DFT results

| crystal | symmetry | case | theory | lattice parameter along the a axis [angstrom] | c-axis lattice parameter [angstrom] | average distance from the impurity site to the 6 nearest atoms [angstrom] | lattice volume change on a per-atom basis [%] |
|---|---|---|---|---|---|---|---|
| GaInO3 | No. 161 | substitutional Ge on the Ga site, 1 of 8 replaced | r²SCAN | 5.283 | 13.84 | 1.945 | 0.848 |